Crystal & System & Method & Remark & Zinc-67 quadrupolar coupling C_Q [MHz] \\
\hline
underdense amorphous InGaZnO$_4$ of density 5.53 g/cm³ & Zn atom (bonded to 4 O; 3.24 Å from the defect) at interstitial H (charge -1; as a hydroxyl; nearest metals Ga at 2.2 Å, Zn at 2.4 Å, In at 2.7 Å, Ga at 2.8 Å and Zn at 2.9 Å) & HSE06 on r2SCAN geometries & such values missed their lab check; a learned potential made the glass; metals trap two of the electrons, and in HSE06 such forms are almost never as stable as charge +1; includes a lasting rearrangement of the glass & -22.2 \\